Calculations on FrLi2Bi [Pmmn] with r2SCAN+rVV10 yield an electron mass (along b) of 0.14 m_e, an electron mass (along c) of 0.14 m_e and an electron mass (along a) of 0.15 m_e. With r2SCAN+rVV10, we obtain for Pb<sub>4</sub>Se<sub>5</sub>Sn [R-3m, no. 166] an electron mass (in the ab plane) of 0.15 m_e and an electron mass (along c) of 0.16 m_e. Calculations on diindium triselenide (In<sub>2</sub>Se<sub>3</sub>) [R-3, no. 148] with r2SCAN+rVV10 yield an electron mass (in the ab plane) of 0.073 m_e and an electron mass (along c) of 0.065 m_e. As measured, In2Se3 (phase not stated) has an electron mass of 0.24 m_e. With r2SCAN+U, we obtain for Sr2UVO6 [P21/c] an electron mass (along b) of 3.8 m_e and an electron mass (along a) of 3.9 m_e. Calculations on AgF<sub>5</sub>InLi [C2/c, no. 15] with r²SCAN yield an electron mass (at 10° from the normal to the bc plane) of 0.54 m_e, an electron mass (along b) of 0.59 m_e and an electron mass (at 10° from c) of 0.63 m_e. With r²SCAN, we obtain for AsBeGeP [Cc, no. 9] an electron mass (at 15° from a) of 0.30 m_e, an electron mass (along b) of 0.33 m_e and an electron mass (at 15° from the normal to the ab plane) of 0.66 m_e. With r2SCAN+rVV10, we obtain for AgCl<sub>5</sub>Zn<sub>2</sub> [Cmcm, no. 63] an electron mass (along b) of 0.43 m_e, an electron mass (along c) of 0.44 m_e and an electron mass (along a) of 0.50 m_e. Calculations on Ag<sub>2</sub>FeInO<sub>4</sub> [P-3m1, no. 164] with r2SCAN+U yield an electron mass (in the ab plane) of 0.49 m_e and an electron mass (along c) of 0.33 m_e. With r2SCAN+rVV10, we obtain for ClCs<sub>2</sub>I<sub>3</sub>Sn [Immm, no. 71] an electron mass (along b) of 0.053 m_e and an electron mass (along a) of 1.2 m_e. With r²SCAN, we obtain for ordered Zr<sub>0.5</sub>Ti<sub>0.5</sub>O<sub>2</sub> [I4<sub>1</sub>/a, no. 88] an electron mass (in the ab plane) of 1.8 m_e. With r²SCAN, we obtain for H<sub>7</sub>K<sub>3</sub>Ru [Fmm2, no. 42] an electron mass (along b) of 0.54 m_e, an electron mass (along c) of 0.91 m_e and an electron mass (along a) of 1.1 m_e. With r2SCAN+rVV10, we obtain for C<sub>4</sub>H<sub>10</sub>N<sub>4</sub>O<sub>2</sub> [P2<sub>1</sub>/c, no. 14] an electron mass (along b) of 1.8 m_e, an electron mass (at 5° from a) of 4.2 m_e and an electron mass (at 5° from the normal to the ab plane) of 18 m_e. With r2SCAN+rVV10, we obtain for K<sub>2</sub>S<sub>2</sub>Se [Cmc2<sub>1</sub>, no. 36] an electron mass (along a) of 0.30 m_e, an electron mass (along c) of 0.58 m_e and an electron mass (along b) of 8.6 m_e. With r2SCAN+U, we obtain for AlFeIn<sub>2</sub>O<sub>6</sub> [R3, no. 146] an electron mass (in the ab plane) of 8.9 m_e and an electron mass (along c) of 29 m_e. Calculations on Br<sub>6</sub>In<sub>2</sub>NpTl [R3, no. 146] with r2SCAN+rVV10 yield an electron mass (in the ab plane) of 42 m_e and an electron mass (along c) of 21 m_e. With r²SCAN, we obtain for AsMg<sub>2</sub>N<sub>3</sub> [Cmc2<sub>1</sub>, no. 36] an electron mass (along c) of 0.27 m_e, an electron mass (along b) of 0.31 m_e and an electron mass (along a) of 0.33 m_e.